ωB97M-V/SMD//B3LYP-D4 with no outer waters run on [TaF5(OH)]− in water, octahedrally coordinated, singlet spin state finished: E_HOMO = -12.022 eV, lowest virtual orbital energy εL (possibly a diffuse state) = 0.917 eV, continuum solvation energy = -230.0 kJ/mol, μ (center-of-mass origin) = 5.39 D
ωB97M-V/SMD//B3LYP-D4 with no outer waters run on [Ca(HO2)(H2O)6]⁺ cation in water, distorted dodecahedral, singlet, ligand bound by 1 O and 1 OH, protonated at coordinated O; ligand, in any protonation state: peroxide finished: E_HOMO = -9.054 eV, lowest virtual orbital energy εL (possibly a diffuse state) = 0.406 eV, continuum solvation energy = -401.0 kJ/mol, μ (center-of-mass origin) = 13.57 D
ωB97M-V/SMD//B3LYP-D4 with no outer waters run on [Pt(C2H3N3)(OH)(H2O)2]⁺ cation in water, square planar, singlet, ligand bound by 1 ring N, protonated at ring N; ligand, in any protonation state: 1,2,4-triazole finished: E_HOMO = -9.358 eV, lowest virtual orbital energy εL (possibly a diffuse state) = 0.540 eV, continuum solvation energy = -321.0 kJ/mol, μ (center-of-mass origin) = 5.01 D
ωB97M-V/SMD//B3LYP-D4 with no outer waters run on [Ag(S2O3)(H2O)]− in water, linear, singlet, ligand bound by 1 S; ligand, in any protonation state: thiosulfate finished: E_HOMO = -8.450 eV, lowest virtual orbital energy εL (possibly a diffuse state) = 0.446 eV, continuum solvation energy = -397.5 kJ/mol, μ (center-of-mass origin) = 23.49 D
ωB97M-V/SMD//B3LYP-D4 with no outer waters run on uncharged aqueous species [CoCl2(H2O)4], octahedrally coordinated, quartet spin state finished: E_HOMO = -9.307 eV, lowest virtual orbital energy εL (possibly a diffuse state) = 0.520 eV, continuum solvation energy = -133.1 kJ/mol, electric dipole moment = 5.73 D
ωB97M-V/SMD//B3LYP-D4 with no outer waters run on water-solvated C8H6O4, singlet, protonated at carboxyl O ×2; ligand, in any protonation state: phthalate finished: E_HOMO = -9.762 eV, lowest virtual orbital energy εL (possibly a diffuse state) = 0.223 eV, continuum solvation energy = -55.5 kJ/mol, electric dipole moment = 5.25 D
ωB97M-V/SMD//B3LYP-D4 with no outer waters run on [Ga(C4H2O4)(H2O)4]⁺ cation in water, octahedral, singlet, ligand bound by 2 carboxyl O; ligand, in any protonation state: maleate finished: E_HOMO = -10.193 eV, lowest virtual orbital energy εL (possibly a diffuse state) = 0.338 eV, continuum solvation energy = -523.5 kJ/mol, μ (center-of-mass origin) = 23.68 D
ωB97M-V/SMD//B3LYP-D4 with no outer waters run on [WCl6]− in water, doublet state, octahedral geometry (remark: a structure keeps a stray imaginary mode) finished: E_HOMO = -8.858 eV, lowest virtual orbital energy εL (possibly a diffuse state) = -2.285 eV, continuum solvation energy = -161.8 kJ/mol, μ (center-of-mass origin) = 0.01 D
ωB97M-V/SMD//B3LYP-D4 with no outer waters run on uncharged aqueous species [PtCl(OH)3(H2O)2], octahedrally coordinated, singlet spin state finished: E_HOMO = -9.954 eV, lowest virtual orbital energy εL (possibly a diffuse state) = -0.127 eV, continuum solvation energy = -139.5 kJ/mol, electric dipole moment = 6.73 D
ωB97M-V/SMD//B3LYP-D4 with no outer waters run on Si(C2O4)2(OH)2²⁻ ion in water solution, octahedral, singlet, ligand bound by 4 carboxyl O; ligand, in any protonation state: oxalate finished: E_HOMO = -10.077 eV, lowest virtual orbital energy εL (possibly a diffuse state) = 0.859 eV, continuum solvation energy = -718.4 kJ/mol, μ (center-of-mass origin) = 5.42 D
ωB97M-V/SMD//B3LYP-D4 with no outer waters run on aqueous [Bi(NH3)2(OH)(H2O)3]²⁺, roughly octahedral, singlet finished: E_HOMO = -10.584 eV, lowest virtual orbital energy εL (possibly a diffuse state) = 0.557 eV, continuum solvation energy = -903.9 kJ/mol, μ (center-of-mass origin) = 8.10 D
ωB97M-V/SMD//B3LYP-D4 with no outer waters run on aqueous [Al(HCO3)(OH)(H2O)4]⁺, octahedral, singlet, ligand bound by 1 O, protonated at O; ligand, in any protonation state: carbonate finished: E_HOMO = -10.849 eV, lowest virtual orbital energy εL (possibly a diffuse state) = 0.416 eV, continuum solvation energy = -344.7 kJ/mol, μ (center-of-mass origin) = 5.64 D
ωB97M-V/SMD//B3LYP-D4 with no outer waters run on [Cu(NH2OH)(H2O)5]2+ in water, octahedral, doublet, ligand bound by 1 amine N, protonated at O on N; ligand, in any protonation state: hydroxylamine finished: E_HOMO = -10.928 eV, lowest virtual orbital energy εL (possibly a diffuse state) = -1.039 eV, continuum solvation energy = -919.3 kJ/mol, μ (center-of-mass origin) = 5.02 D
ωB97M-V/SMD//B3LYP-D4 with no outer waters run on uncharged aqueous species [Sb(NH2OH)(OH)3], seesaw, singlet, ligand bound by 1 amine N, protonated at O on N; ligand, in any protonation state: hydroxylamine finished: E_HOMO = -9.360 eV, lowest virtual orbital energy εL (possibly a diffuse state) = 0.916 eV, continuum solvation energy = -82.7 kJ/mol, electric dipole moment = 5.22 D
ωB97M-V/SMD//B3LYP-D4 with no outer waters run on aqueous [BF2(OH)(H2O)], tetrahedral, singlet finished: E_HOMO = -11.674 eV, lowest virtual orbital energy εL (possibly a diffuse state) = 0.617 eV, continuum solvation energy = -93.3 kJ/mol, electric dipole moment = 7.17 D
ωB97M-V/SMD//B3LYP-D4 with no outer waters run on aqueous [Cr(H2O)6]³⁺, octahedral, quartet finished: E_HOMO = -12.449 eV, lowest virtual orbital energy εL (possibly a diffuse state) = -0.584 eV, continuum solvation energy = -1988.0 kJ/mol, μ (center-of-mass origin) = 4.31 D
ωB97M-V/SMD//B3LYP-D4 with no outer waters run on [Fe(C6H5N3)(H2O)5]³⁺ in aqueous solution, octahedral, sextet, ligand bound by 1 ring N, protonated at ring N; ligand, in any protonation state: benzotriazole finished: E_HOMO = -9.543 eV, lowest virtual orbital energy εL (possibly a diffuse state) = -2.747 eV, μ (center-of-mass origin) = 20.29 D
ωB97M-V/SMD//B3LYP-D4 with no outer waters run on MoO3F(OH)²⁻ ion in water solution, distorted trigonal bipyramidal, singlet finished: E_HOMO = -9.739 eV, lowest virtual orbital energy εL (possibly a diffuse state) = 0.994 eV, continuum solvation energy = -905.9 kJ/mol, μ (center-of-mass origin) = 1.94 D
ωB97M-V/SMD//B3LYP-D4 with no outer waters run on aqueous [Y(NH2OH)(H2O)7]³⁺, square antiprismatic, singlet, ligand bound by 1 O on N, protonated at amine N; ligand, in any protonation state: hydroxylamine finished: E_HOMO = -10.802 eV, lowest virtual orbital energy εL (possibly a diffuse state) = 0.257 eV, continuum solvation energy = -1786.5 kJ/mol, μ (center-of-mass origin) = 6.88 D
ωB97M-V/SMD//B3LYP-D4 with no outer waters run on [Zr(C2O4)(OH)3(H2O)]− in water, distorted octahedral, singlet, ligand bound by 2 carboxyl O; ligand, in any protonation state: oxalate finished: E_HOMO = -9.884 eV, lowest virtual orbital energy εL (possibly a diffuse state) = 0.720 eV, continuum solvation energy = -334.9 kJ/mol, μ (center-of-mass origin) = 11.63 D
ωB97M-V/SMD//B3LYP-D4 with no outer waters run on [Fe(NO3)(H2O)5]2+ in water, pentagonal bipyramidal, sextet, ligand bound by 2 O; ligand, in any protonation state: nitrate finished: E_HOMO = -11.530 eV, lowest virtual orbital energy εL (possibly a diffuse state) = -2.338 eV, continuum solvation energy = -987.9 kJ/mol, μ (center-of-mass origin) = 19.76 D
ωB97M-V/SMD//B3LYP-D4 with no outer waters run on FeCl5(H2O)²⁻ ion in water solution, high-spin octahedral, S = 5/2 finished: E_HOMO = -8.943 eV, lowest virtual orbital energy εL (possibly a diffuse state) = -0.834 eV, continuum solvation energy = -701.3 kJ/mol, μ (center-of-mass origin) = 4.84 D
ωB97M-V/SMD//B3LYP-D4 with no outer waters run on water-solvated dianion C6H7N3O2²⁻, singlet; ligand, in any protonation state: L-histidinate finished: E_HOMO = -7.511 eV, lowest virtual orbital energy εL (possibly a diffuse state) = 1.220 eV, continuum solvation energy = -785.0 kJ/mol, μ (center-of-mass origin) = 5.70 D
ωB97M-V/SMD//B3LYP-D4 with no outer waters run on aqueous [GaCl3(OH)]⁻, tetrahedral, singlet finished: E_HOMO = -10.490 eV, lowest virtual orbital energy εL (possibly a diffuse state) = 0.449 eV, continuum solvation energy = -202.6 kJ/mol, μ (center-of-mass origin) = 1.95 D
ωB97M-V/SMD//B3LYP-D4 with no outer waters run on aqueous [B(C4H4O6)(OH)], trigonal planar, singlet, ligand bound by 2 alcohol O, protonated at carboxyl O ×2; ligand, in any protonation state: L-tartrate finished: E_HOMO = -10.617 eV, lowest virtual orbital energy εL (possibly a diffuse state) = 0.651 eV, continuum solvation energy = -95.3 kJ/mol, electric dipole moment = 6.22 D
ωB97M-V/SMD//B3LYP-D4 with no outer waters run on aqueous [Au(C2H3N3)(H2O)3]³⁺, square planar, singlet, ligand bound by 1 ring N, protonated at ring N; ligand, in any protonation state: 1,2,4-triazole finished: E_HOMO = -11.612 eV, lowest virtual orbital energy εL (possibly a diffuse state) = -2.846 eV, continuum solvation energy = -1892.6 kJ/mol, μ (center-of-mass origin) = 6.09 D
ωB97M-V/SMD//B3LYP-D4 with no outer waters run on [WO2(C4H4O6)(OH)]− in water, distorted octahedral, singlet, ligand bound by 1 alcohol O and 2 carboxyl O, protonated at alcohol O and carboxyl O; ligand, in any protonation state: L-tartrate finished: E_HOMO = -9.930 eV, lowest virtual orbital energy εL (possibly a diffuse state) = 0.852 eV, continuum solvation energy = -288.2 kJ/mol, μ (center-of-mass origin) = 8.99 D
ωB97M-V/SMD//B3LYP-D4 with no outer waters run on [Cr(C6H5N3)(OH)(H2O)4]2+ in water, octahedral, quartet, ligand bound by 1 ring N, protonated at ring N; ligand, in any protonation state: benzotriazole finished: E_HOMO = -9.372 eV, lowest virtual orbital energy εL (possibly a diffuse state) = -0.132 eV, continuum solvation energy = -858.5 kJ/mol, μ (center-of-mass origin) = 16.51 D
ωB97M-V/SMD//B3LYP-D4 with no outer waters run on aqueous [In(SO4)(H2O)5]⁺, octahedral, singlet, ligand bound by 1 sulfuryl O; ligand, in any protonation state: sulfate finished: E_HOMO = -10.238 eV, lowest virtual orbital energy εL (possibly a diffuse state) = -0.027 eV, continuum solvation energy = -640.6 kJ/mol, μ (center-of-mass origin) = 31.55 D
ωB97M-V/SMD//B3LYP-D4 with no outer waters run on VOF4²⁻ ion in water solution, distorted square pyramidal, doublet finished: E_HOMO = -8.587 eV, lowest virtual orbital energy εL (possibly a diffuse state) = 1.032 eV, continuum solvation energy = -882.2 kJ/mol, μ (center-of-mass origin) = 0.42 D
ωB97M-V/SMD//B3LYP-D4 with no outer waters run on aqueous [BF(OH)3]⁻, tetrahedral, singlet finished: E_HOMO = -10.559 eV, lowest virtual orbital energy εL (possibly a diffuse state) = 0.783 eV, continuum solvation energy = -301.4 kJ/mol, μ (center-of-mass origin) = 1.63 D
ωB97M-V/SMD//B3LYP-D4 with no outer waters run on aqueous [Ru(OH)(H2O)5]⁺, octahedral, singlet finished: E_HOMO = -7.469 eV, lowest virtual orbital energy εL (possibly a diffuse state) = 0.430 eV, continuum solvation energy = -342.8 kJ/mol, μ (center-of-mass origin) = 5.68 D